Compound & System & Functional & Remark & Log10 of the zero-point-corrected reverse rate per second (at 125 °C) & Log10 of the zero-point-corrected reverse rate per second (at 400 °C) \\
\hline
intact Al-O bond near the interface of amorphous Al$_{2}$O$_{3}$ on single-layer MoS$_{2}$ & 2.1 Å into the amorphous Al2O3 from interface 1, total charge 0, reaction: Al-O + H2 → Al-H + H-O & RPBE + transition-state theory with a kT/h prefactor & one path at one site in one model; may include a change elsewhere in the stack; the end differs between HSE06 and r2SCAN; not checked against measurements & 6.7 & 9.5 \\
N-vacancy defect near the interface between Al$_{2}$O$_{3}$ and Al$_{0.25}$Ga$_{0.75}$N(0001) & 6.1 Å into the Al0.25Ga0.75N from interface 2, the N face, (000-1), of Al0.25Ga0.75N against Al2O3, total charge +1, reaction: the N vacancy + H2 → 2 H on its cations & HISS + transition-state theory with a kT/h prefactor & one path at one site in one model; the H2 is bound to the site; more than one step, with one saddle converged; not checked against measurements & -13.9 & -2.7 \\
a Ge dangling bond (backed by two Si and one Ge) near the interface of SiO2 on relaxed Si0.5Ge0.5(001) & 0.9 Å into the Si0.5Ge0.5 from interface 1, total charge 0, reaction: Ge-H → bare Ge + H in a nearby bond & HISS + transition-state theory with a kT/h prefactor & one path at one site in one model; the products have a lower arrangement; the same calculation in HSE06 missed its lab check & 8.5 & 10.5 \\
missing oxygen atom near the interface of o-Hf$_{0.5}$Zr$_{0.5}$O$_{2}$(100) on a-Al$_{2}$O$_{3}$ & 0.8 Å into the orthorhombic Hf0.5Zr0.5O2 from interface 1, total charge +1, reaction: H in the O vacancy → the vacancy + H on a nearby anion & r²SCAN + transition-state theory with a kT/h prefactor & one path at one site in one model; a higher saddle may be missing; the products have a lower arrangement; not checked against measurements & 5.8 & 8.9 \\
Si dangling bond backed by two O and one Si near the SiO$_{2}$/Si(110) interface & 1.4 Å into the amorphous SiO2 from interface 1, total charge 0, reaction: Si-F + H2O → Si-OH + HF & r²SCAN+rVV10 + transition-state theory with a kT/h prefactor & one path at one site in one model; a route with other bond changes is lower; the products have a lower arrangement; not checked against measurements & 4.8 & 8.4 \\
a Si dangling bond (backed by two Si and one O) near the interface of Al2O3 on Si(001) & 0.6 Å into the Si from interface 1, the upper (001) face of Si against Al2O3, total charge 0, reaction: Si-H + NH3 → Si-NH2 + H2 & r²SCAN+rVV10 + transition-state theory with a kT/h prefactor & one path at one site in one model; the bonds that change differ from those named; the products have a lower arrangement; not checked against measurements & 5.4 & 8.7 \\
Ga dangling bond (back-bonds to two As and one O) near Al$_{2}$O$_{3}$ on In$_{0.5}$Ga$_{0.5}$As(001) with a cation-terminated surface & 0.5 Å into the In0.5Ga0.5As from interface 1, the upper cation-terminated (001) face of In0.5Ga0.5As against Al2O3, total charge 0, reaction: among the atoms of Ga• + NH3, a step that breaks N-H and forms Ga-H and Al-O & HSE06 + transition-state theory with a kT/h prefactor & one path at one site in one model; a more direct path may be much lower; an end point may not be fully relaxed; the path dips below its end; the products have a lower arrangement; not checked against measurements & 9.6 & 11.2 \\